Calculated properties

We ran HSE06-D3(BJ)//r²SCAN+rVV10 on the etch step (*Ge)2(*GeI)GeI + I2(g) → (*Ge)(*GeI)GeI2 + *GeI (I2 breaking the Ge-Ge back bond) on I-Ge(100) surface (2×1, 1 I on each dimer atom) (1.28 nm² surface cell) (remark: not checked against measurements) and found that its binding energy of the reactant to the surface (negative if bound) is -0.44 eV and its reaction energy ΔE$_{r}$ (product relative to isolated reactants) is 0.92 eV.
We ran r²SCAN ΔSCF on r²SCAN+rVV10 geometries on a Hf atom (in C4H12HfN2; bonded to 2 N, and to 3 O of the surface) of the adsorbed product of the step O-H* + O-Hf(NMe2)3* → (O)2Hf(NMe2)2* + HNMe2 (earlier: Hf(NMe2)4 binds at O-H and loses NMe2 as HNMe2) on non-crystalline InGaZnO$_{4}$ carrying 6.9 OH per nm² of surface (coverage 0.86 × 10¹⁴ cm⁻²) (remark: not checked against measurements; one small patch, and a learned potential made the glass; the surface is metastable, as it has a lower form; the product may have lower forms; less sure for a transition metal in a compound) and found that its change in hafnium 4f7/2 binding energy from Hf bound to 4 N in tetrakis(dimethylamino)hafnium gas is -0.11 eV, its Hf 4f7/2 ΔBE (initial state) relative to Hf bonded to 4 N in gaseous tetrakis(dimethylamino)hafnium is 0.59 eV and its hafnium 4f7/2 core-level shift, final-state component, relative to Hf bonded to 4 N in gaseous TDMAH is -0.70 eV.
When the HCOOH* → HCOO* + H* step on the (111) facet of Rh precovered with 1.3 hfac per nm² (1.57 nm² cell, hfac: hexafluoroacetylacetonate) is calculated with harmonic transition-state theory on RPBE//rev-vdW-DF2 (remark: any barrier to entering the layer is left out), the log10(s$_{r}$) at 300 °C, with s$_{r}$ the reactive sticking coefficient without blocking by the layer is -7.5.
We ran HSE06-D3(BJ)//r²SCAN+rVV10 on the etch step (*NH)SiF(CH3)2 + HF(g) + NH3(g) → *NH2 + NH3(g) + SiF2(CH3)2(g) (HF breaking the last Si-N back bond, with NH3 as the proton's relay) on α-cristobalite SiO2(101) with 4.9 single silanols per nm² (1.63 nm² cell) (remark: r2SCAN+rVV10 missed its lab check on barriers; a higher saddle may lie on the way) and found that its transition-state energy minus the sum of the isolated reactant energies is -0.86 eV and its E(TS) − E(adsorbed products) is 0.32 eV.
We ran r²SCAN on an O atom (bonded to 1 In and 2 Ga; 2.67 Å from the defect) at interstitial H (charge -1; as H on metal; nearest metals In at 1.8 Å, Ga at 2.9 Å, Ga at 3.0 Å, Ga at 3.2 Å and Ga at 3.3 Å) in amorphous In-Ga-O with In:Ga = 1:1 (remark: not checked against measurements; a learned potential made the glass; usually not the lowest form at this charge; without the cell's charged background, about 0.2 eV higher per unit of positive charge; with the core hole its sign may differ) and found that its initial-state O 1s core-level shift (CLS) from the mean O binding energy in the defect-free film is 0.39 eV and its initial-state O 1s core-level binding energy shift relative to the same atom in the defect-free structure is -0.16 eV.
When the surface reaction SiF$_{2}$_ads → SiF_ads + F_ads on CoSi$_{2}$(110), Co/Si termination is calculated with RPBE//rev-vdW-DF2 (remark: not checked against measurements), the reaction energy with each species adsorbed separately is -0.19 eV.
When an In atom (bonded to 6 O; to 5 O without the defect; 3.53 Å from the defect) at an O vacancy (charge 0; the missing O was bonded to 3 In and 1 Zn; nearest metals In at 1.8 Å, In at 2.0 Å, Zn at 2.5 Å, In at 2.7 Å and In at 3.5 Å) in amorphous In-Zn-O with In:Zn = 1:3 is calculated with r²SCAN (remark: not checked against measurements; a learned potential made the glass; it may ionize in a larger cell; with the core hole its sign may differ), the initial-state In 1s core-level shift (CLS) from the mean In binding energy in the defect-free film is -0.10 eV and the initial-state In 1s core-level binding energy shift relative to the same atom in the defect-free structure is 0.01 eV.
We ran RPBE//r²SCAN+rVV10 on the removal of one surface atom as TiBr(g) on Br-covered (3.8 per nm²) rearranged C54-TiSi$_{2}$(001), starting from the bare surface (1.57 nm² surface cell) (remark: not checked against measurements; a rebuilt layer, which a real surface needn't reach; an upper bound) and found that its removal energy of the most easily removed site found, with surface species providing any ligands is 5.26 eV.
When interstitial sodium at an a-type threading edge dislocation (TED) in gallium(III) nitride [P6$_{3}$mc, No. 186] (Burgers vector 1/3⟨11-20⟩, line along [0001], glide plane (1-100), core structure: 5/7 ring, one defect per 10.4 Å of line) is calculated with r²SCAN (remark: this method missed its lab check in Si), the binding energy to the dislocation in charge state +1 (positive = attractive) is 3.33 eV.
We ran ωB97M-V//ωB97X-D3(BJ) on the gas-phase dissociation LaH(OEt)2⁻ → LaH(OEt) + OEt⁻ (remark: not checked against measurements) and found that its ΔE$_{diss}$(0 K) is 3.70 eV.
We ran PBEsol at r²SCAN's lattice on an interstitial H atom adjacent to Si substituting for In in CuAu-type InGaAs$_{2}$ (In and Ga in alternate (001) planes (the real alloy is mostly random), charge 0, Cs symmetry, local vibrational mode: the 3rd highest of 5, a bend or wag of H across its bond to Si) and found that its harmonic mode frequency ω (64-site supercell, Brillouin zone sampled at one point) is 750 cm⁻¹.
When an O atom (neighbours Zn at 1.95 Å (which has 4 O), Zn at 2.18 Å (5 O), Zn at 2.21 Å (5 O), In at 2.29 Å (6 O)) in amorphous In-Ga-Zn oxide (In:Ga:Zn = 5:1:6) (defect-free, quenched sample 5, 1 eV broadening, energy scale calibrated to ZnO's measured peak) is calculated with r²SCAN with a full core hole (remark: such values missed their lab check; a learned potential made the glass), the O K-edge absorption onset at a cross section of 0.25 Mb is 531.46 eV, the intensity-weighted mean energy of the O K-edge absorption (528–548 eV) is 537.94 eV, the 1st peak energy in O K-XANES (of 3 peaks) is 534.2 eV, the photon energy of O K-edge absorption peak 2 of 3 is 537.2 eV and the E$_{peak}$ (O K-edge absorption, peak 3 of 3) is 544.5 eV.
We ran r²SCAN on a missing P atom adjacent to Mg substituting for Ga in gallium(III) phosphide (charge -2, atom: P with 3 Ga at 2.32 to 2.34 Å and 1 Mg at 2.52 Å, 2.5 Å from the defect) and found that its P Bader charge q (ground state) is -1.02 e and its Δq$_{Bader}$(P) relative to the pristine bulk is -0.22 e.
We ran ωB97X-D3(BJ) on gaseous TaBr4F and found that its dipole moment is 0.15 D.
We ran rev-vdW-DF2 on NH$_{3}$* → NH$_{2}$* + H* on Mo(110) precovered with 12.5 CO/nm² (surface cell area 1.12 nm²) (remark: this method missed its lab check on clean surfaces' barriers) and found that its E$_{a}$ of the reverse step, with the products adsorbed apart as the reference is 1.21 eV.
We ran r²SCAN on r²SCAN+rVV10 geometries on an F atom (bonded to H, and to Si of the surface) of intact adsorbed HF on bare (10$\bar{1}$0)-oriented β-Si$_{3}$N$_{4}$ surface (coverage 0.76 × 10¹⁴ cm⁻²) (remark: at best metastable, as a reacted form is lower) and found that its ground-state QTAIM charge of F is -0.84 e.
When Pt substituting for Al in aluminum nitride (overall spin moment 1 μB when the defect charge is +2, 2 μB when it is +1) is calculated with DD-r²SCAN + one-dimensional multiphonon theory with HSE06 coupling (remark: from an extrapolated curve; other routes probably dominate; such values missed their lab check badly, and real capture can be far faster), the direct MPE hole capture cross section at 300 K (initial charge +1) is 5.1e-22 cm².
We ran r²SCAN-D4//ωB97X-D3(BJ) on the gas-phase dissociation RhCp(CO)(thf) → RhCp(CO) + THF (thf: tetrahydrofuran) (remark: not checked against measurements; a ground state's spin is unsure) and found that its energy required to break the bond at T = 0 K is 1.07 eV.
When indium interstitial close to the amorphous Al$_{2}$O$_{3}$/amorphous InGaZn$_{4}$O$_{7}$ interface (0.7 Å deep in the amorphous InGaZn$_{4}$O$_{7}$ measured from interface #2, number of O bonds 5 for charge +3 e and 5 for charge +1 e) is calculated with HISS (remark: one site in one model; one charge is only metastable; the glass itself may hold the carrier; includes a wider rearrangement of the stack; the defect moves or rebonds away from this site; not converged with the cell's size; the same calculation in HSE06 missed its lab check), the ε(+3/+2) − E$_{VBM}$, a-InGaZn$_{4}$O$_{7}$ is 3.66 eV.
We ran a mean-field microkinetic model on optB88-vdW//rev-vdW-DF2 (worse than guessing on published processes) on thermal ALD of MoSi2 on Si-terminated hexagonal MoSi2(10-11) from MoOCl4, then SiH4, then H2 (doses: 10 Pa for 2 s then 100 Pa for 10 s then 100 Pa for 10 s, with 5 s purges) (remark: this model missed its lab check; some by-products' volatility is assumed; saturation is unsure, as dense layers rebuild the surface; no growth of MoSi2; that may be false, as this functional puts deposition too far uphill; the amount may depend on the film's assumed reach) and found that its net growth per cycle of molybdenum at a deposition temperature of 200 °C is 0.00 atoms/nm², its net growth per cycle of silicon at a deposition temperature of 200 °C is 0.00 atoms/nm², its net growth per cycle of molybdenum at a deposition temperature of 300 °C is -0.0085 atoms/nm² and its net growth per cycle of silicon at a deposition temperature of 300 °C is -0.017 atoms/nm².
When the gas-phase formation of SiHClI$_{2}$ and SiHCl$_{3}$ from SiH$_{2}$I$_{2}$ and SiCl$_{4}$ via ligand exchange is calculated with transition-state theory with Eckart tunneling on ωB97M-V//ωB97X-D3(BJ) (remark: not checked against measurements), the log10 per-collision reaction probability (HPL, 100 °C) is -31.2, the log10 per-collision reaction probability (HPL, 200 °C) is -25.9, the log10 per-collision reaction probability (HPL, 300 °C) is -22.4 and the log10 per-collision reaction probability (HPL, 400 °C) is -20.0.
We ran B3LYP-D4/C-PCM on the third intermediate in the aqueous cleavage of the Si-N bond of Si(OH)-NH at a corner of the cage Si4(NH)6, whose other corners bear H (a cluster model of silicon nitride) by H3PO4 (3 further explicit waters, etchant at 1 mol/L, associative path; at this point: adduct) and found that its internuclear distance of the scissile Si–N bond to the leaving group is 1.732 angstrom.
We ran transition-state theory on rev-vdW-DF2//r²SCAN+rVV10 on the ligand transfer F* + Ga(NMe2)3 → NMe2* + GaF(NMe2)2, which hands NMe2 to a top Al atom (originally bonded to 4 F and 2 O) on glassy AlOF (1.39 nm² surface cell) (remark: r2SCAN+rVV10 missed its lab check on barriers; a higher saddle may lie on the way; a lower path may exist; one site of one small amorphous model; the barrier may be largely the molecule's release from another site; the starting site has a lower form) and found that its lg(k/s⁻¹) at 150 °C, reactant already adsorbed is -27.1, its lg(k/s⁻¹) at 250 °C, reactant already adsorbed is -19.8 and its lg(k/s⁻¹) at 350 °C, reactant already adsorbed is -14.7.
When an interstitial Mn atom adjacent to substitutional Au in silicon (energetically preferred configuration in each charge state) is calculated with HSE, the (0/−1) level relative to the valence band maximum is 0.82 eV, the rate of change with pressure of E$_{T}$ − E$_{V}$ for the (0/-1) level is 3 meV/GPa and the linear pressure coefficient of E$_{CBM}$ − ε(0/-1) is -21 meV/GPa.